{"compound": "Al₂CuMg", "space_group": "Cmcm", "method": "r²SCAN + spin-orbit coupling", "remark": "not checked against measurements", "Fermi surface area summed over both spins [Å⁻²]": 25.0, "mean Fermi velocity [×10⁵ m/s]": 10.6, "density of states at the Fermi level [states/(eV atom)]": 0.263}
{"compound": "Hf single atom on freestanding 1H-MoS₂ (monolayer) with a 21.8° tilt grain boundary of 5-7 dislocation cores and S-S bonds", "system": "adatom at its binding site", "method": "r²SCAN+rVV10", "remark": "this method missed its lab check", "distance from the sheet's mid-plane [Å]": 0.01}
{"compound": "antipolar orthorhombic (Pbca) HfO2 with Zr on 50% of the cation sites, with the dopants filling adjacent cation planes in turn, normal to the polar phase's c axis", "system": "Hf₁₆Zr₁₆O₆₄ supercell, zero stress", "method": "r²SCAN+rVV10", "effective coordination number of Zr": 6.8, "mean bond length of Zr [Å]": 2.147, "effective coordination number of Hf": 6.9, "mean bond length of Hf [Å]": 2.136, "effective coordination number of O": 3.5, "mean bond length of O [Å]": 2.140}
{"compound": "otherwise H-covered Si(001)-2×1", "system": "reaction SnH3* → SnH* + H2(g) (elimination from an adsorbed fragment; the group's H leaves with one of its own H atoms) at the two atoms of one dimer (Si-SnH3 and Si-H), 2.36 nm² cell", "method": "transition-state theory on HSE06-D3(BJ)//r²SCAN+rVV10", "remark": "not checked against measurements; a higher saddle may lie on the way; a lower path may exist; the surface rearranged as it relaxed", "log10 of the rate constant of crossing the barrier in s⁻¹ (400 °C)": 2.6, "log10 of the rate constant of crossing the barrier in s⁻¹ (600 °C)": 5.0, "log10 of the rate constant of crossing the barrier in s⁻¹ (800 °C)": 6.5, "log10 of the rate constant of crossing the barrier in s⁻¹ (1000 °C)": 7.5}